Computed values

According to ωB97M-V//ωB97X-D3(BJ), the reaction of SiCl(NH₂)₃ with NH₃ to form Si(NH₂)₄ and HCl in the gas phase (remark: this method missed its lab check on activation energies) has a singlet TS enthalpy at 298 K with respect to the isolated reactants (step 1 of 2) of 23.4 kJ/mol. At the HSE level, an O vacancy with extra NH, near the a-HfO₂/a-In₂O₃ interface (within non-crystalline In₂O₃, 0.6 Å from interface no. 1) (remark: one site in one model; a metastable level; the glass itself may hold the carrier; the passivant doesn't stay bonded at the defect; the defect moves or rebonds away from this site; includes a wider rearrangement of the stack; this method missed its lab check) shows a +5/+4 CTL referenced to the VBM of amorphous In₂O₃ of 1.63 eV and a +4/+3 CTL referenced to the VBM of amorphous In₂O₃ of 1.88 eV. According to DFT-LDA, rutile TiO₂ with 1 Ti replaced by C in a supercell of 16 formula units (stress-free, space group Cm, the ideal rutile cell's axes a ≤ b, single domain at 0 K and fixed strain) (remark: the same calculation in r2SCAN+rVV10 missed its lab check; functionals disagree over twofold along one direction; the cell is polar, so this may be a frozen ferroelectric's response; undoped rutile TiO2 comes out much too soft) has an average static dielectric constant of 121, an ε_s along a of 99.7, a static dielectric tensor component ε_bb of 102 and a c-axis static κ of 161. According to r2SCAN+rVV10, a 2-atom Ti cluster on bare wurtzite ZnO(10-10) (lowest form found, including any reaction with the surface) (remark: this method missed its lab check; may include a change of the surface itself; an atom lies within the surface; it reacts with the surface, and a lower structure may well be missing) has an energy gain per atom on clustering of isolated adatoms (positive if clustering is favorable) of 0.05 eV. At the r2SCAN molecular dynamics level, one impact of a neutral 25 eV Ar atom on HCl-treated α-cristobalite SiO₂(101), 4.9 single silanols and 4.9 added HCl per nm² (incidence along the normal, b = 1.42 Å to Cl at height 2.3 Å above the top and b = 0.07 Å to H at height 0.8 Å above the top, aimed 0.1 Å from the highest Si atom, slab at 0 K, depths referenced to the host's highest atom, positive below, negative above) (remark: one trajectory, not a mean) shows a r(projectile–nearest atom) at t = 33.9 fs of 1.92 Å, a r(projectile–nearest atom) at t = 41.4 fs of 1.77 Å, a r(projectile–nearest atom) at t = 87.5 fs of 2.59 Å, a r(projectile–nearest atom) at t = 161.7 fs of 2.52 Å, a r(projectile–nearest atom) at t = 304.7 fs of 3.23 Å and a r(projectile–nearest atom) at t = 443.7 fs of 2.88 Å. According to ωB97M-V/SMD//B3LYP-D4, the aqueous cleavage of the Si-O bond of SiF3-OSi(OH)3 (a cluster model of SiO2) by H3PO4 with H3O⁺ (3 further explicit waters, etchant at 1 mol/L, its parts already together, associative path) (remark: this method missed its lab check) has a G(product complex) − G(separated reactants) at 25 °C of 32.3 kJ/mol. At the DD-PBE0 on HSE06 geometries level, the (Ga_{Mg} + v_{O}) complex in MgO (magnesium monoxide) in Fm3̄m (charge 0, spin 1/2, about C4v symmetry, nucleus: O with 6 Mg at 2.10 to 2.12 Å, 3.5 Å from the atom with the most spin, mean of 4 alike) shows an isotropic hyperfine parameter a for ¹⁷O of -4.48 MHz, a uniaxial hyperfine constant b of the oxygen-17 nucleus (A∥ = a + 2b) of -0.92 MHz, an e²qQ/h for ¹⁷O of -0.36 MHz and a site spin magnetisation (Voronoi-cell integration) of 0.006 electrons. According to harmonic transition-state theory on optB88-vdW//rev-vdW-DF2, the reaction Hf(CH3)(Cp)* → Hf(CH3)* + (Cp)* on Hf/N-terminated HfN(100) (remark: the same calculation in rev-vdW-DF2 missed its lab check on barriers; DFT didn't follow the whole path) has a lg(k_fwd/s⁻¹) at 200 °C of -2.6, a lg(k_fwd/s⁻¹) at 300 °C of 0.1, a lg(k_fwd/s⁻¹) at 400 °C of 1.9 and a log₁₀(k_−1/s⁻¹), reverse step, per site with θ = 1 for each reacting adsorbate, T = 300 °C of 9.2. According to HSE, an O vacancy with added H near the HfO₂/Si(001) interface (1.1 Å into the amorphous HfO₂ from interface 1, the upper (001) face of silicon against HfO₂) (remark: one site in one model; its depth differs with its charge) has a net magnetic moment (spin only) in charge state -1 of 0.00 μ_B, a d_min of the H atom (bond to Si, q = -1) of 1.774 Å and a net atomic charge on the H atom from IAO population analysis, charge state -1 of -0.23 e. At the r2SCAN+rVV10 level, the reaction Ga(C2H5)2* → GaC2H5* + H* + C2H4(g) (β-hydride elimination; the group's β H atom goes to a surface Ga atom that is three or more bonds from its site) at two bonded surface atoms (Ga-H and P-Ga(C2H5)2) on otherwise uncovered GaP(110) (simulation cell of area 1.25 nm²) shows a ZPE correction to the forward activation energy of -0.16 eV and a change in zero-point energy on reaction to the separated products of -0.20 eV. At the LAK on r2SCAN geometries level, an O atom (bonded to 4 In; 2.69 Å from the defect) at interstitial H (charge -1; as H on metal; nearest metals Zn at 1.7 Å, In at 1.9 Å, In at 2.2 Å, In at 2.8 Å and In at 3.2 Å) in In-Ga-Zn oxide (amorphous, 3:1:2 metal atomic ratio) (remark: such values missed their lab check; a learned potential made the glass; usually not the lowest form at this charge) shows a ¹⁷O QCC (C_Q) of 3.37 MHz. According to HSE, the (F_{O} + F_{O}) complex in baddeleyite (zirconium oxide) (charge +1, spin 1/2, on the O site with 3 Zr at a mean 2.09 Å and the O site with 3 Zr at a mean 2.09 Å, about C1 symmetry, nucleus: Zr with 7 O at 2.07 to 2.27 Å, 3.28 Å from the atom with the most spin) (remark: hardly checked against measurements for such a metal; much of the isotropic part may be the PAW potential's error; the isotropic part is numerically unsure by about 3 MHz; the orbital term is left out, and may be large; the isotropic part lacks core polarization) has a ⁹¹Zr principal hyperfine coupling constant of smallest magnitude of 11.8 MHz, a ⁹¹Zr principal hyperfine coupling constant of intermediate magnitude of 22.8 MHz and a ⁹¹Zr principal hyperfine coupling constant of largest magnitude of 26.8 MHz. At the RPBE on r2SCAN geometries level, amorphous TaB₂ with one added Ge atom (geometry-optimized from the largest cavities, site average) (remark: not checked against measurements; a learned potential made the glass) shows an insertion energy relative to bulk Ge of 1.83 eV. According to HSE06 on r2SCAN geometries, an O atom (bonded to 1 Ga and 3 Zn; 3.15 Å from the defect) at an O vacancy (charge 0; the missing O was bonded to 4 Zn; nearest metals Zn at 1.6 Å, Zn at 1.7 Å, Zn at 1.9 Å, Zn at 2.4 Å and Zn at 3.1 Å) in a-GaZnO (Ga:Zn = 1:5) (remark: such values missed their lab check; a learned potential made the glass; the sign means little, as η is near 1) has a ¹⁷O QCC (C_Q) of -2.57 MHz. At the G0W0@ωB97X-D3(BJ)//ωB97X-D3(BJ) level, gaseous ReOF2 (name: difluorooxorhenium) (remark: not checked against measurements) shows a binding energy of the occupied level numbered 13 from the HOMO, degenerate sets counted once of 37.2 eV and a binding energy of the occupied level numbered 14 from the HOMO, degenerate sets counted once of 38.5 eV. At the HSE06 on r2SCAN geometries level, an In atom (neighbours O at 2.02, 2.08, 2.23 and 2.24 Å; H at 1.79 Å; nearest metal Ga at 2.89 Å; 1.79 Å from the defect) at an O vacancy holding two H (charge +2; as one H on metal and a hydroxyl; the missing O was bonded to 3 In and 1 Ga; nearest metals In at 2.0 Å, In at 2.2 Å, Ga at 2.4 Å, In at 2.8 Å and In at 3.8 Å) in a-InGaO (In:Ga = 1:1) (remark: such values missed their lab check, which had only other elements; a learned potential made the glass) shows a ¹¹⁵In quadrupole coupling C_Q (eQV_zz/h) of 237 MHz and a quadrupolar asymmetry parameter η_Q of 0.58.